{"compound": "BaNiPdGa", "space_group": "R3m, rhombohedral", "method": "r²SCAN", "lightness (L*)": 77, "a* value": 0.00, "color parameter b*": 1, "chroma C*": 1}
{"compound": "Zr6RuSi2", "space_group": "P-62m", "method": "r²SCAN", "lightness (L*)": 77, "a* value": -1, "color parameter b*": 1, "chroma C*": 1}
{"compound": "Y2Rh3Ir2B4", "space_group": "Fmmm", "method": "r²SCAN", "lightness (L*)": 77, "a* value": 1, "color parameter b*": 4, "chroma C*": 5}
{"compound": "Sc3AuSi3", "space_group": "C2/m", "method": "r²SCAN", "lightness (L*)": 74, "a* value": -1, "color parameter b*": -1, "chroma C*": 1}
{"compound": "Ca2Pd6SiP", "space_group": "Pmmn, orthorhombic", "method": "r²SCAN", "lightness (L*)": 74, "a* value": 1, "color parameter b*": -2, "chroma C*": 2}
{"compound": "Hf2Zr3Zn3", "space_group": "Immm", "method": "r²SCAN", "lightness (L*)": 79, "a* value": 0.00, "color parameter b*": 1, "chroma C*": 1}
{"compound": "ScRu2Al2", "space_group": "P4/mbm", "method": "r²SCAN", "lightness (L*)": 80, "a* value": -2, "color parameter b*": 12, "chroma C*": 12}
{"compound": "Ag3Sc2SnSe6", "space_group": "C2/m", "method": "r²SCAN", "lightness (L*)": 65, "a* value": -2, "color parameter b*": -4, "chroma C*": 4}
{"compound": "Ni5SiBi", "space_group": "P4/mmm, tetragonal", "method": "r²SCAN", "lightness (L*)": 79, "a* value": 1, "color parameter b*": 7, "chroma C*": 8}
{"compound": "Ti3Mn2Rh", "space_group": "P4/mmm, tetragonal", "method": "r²SCAN", "lightness (L*)": 78, "a* value": 2, "color parameter b*": 1, "chroma C*": 2}
{"compound": "rock-salt ScS", "space_group": "Fm-3m", "method": "r²SCAN", "lightness (L*)": 86, "a* value": -5, "color parameter b*": 38, "chroma C*": 38}
{"compound": "LaIr2Ga2", "space_group": "P4/nmm, tetragonal", "method": "r²SCAN", "lightness (L*)": 79, "a* value": 1, "color parameter b*": -1, "chroma C*": 1}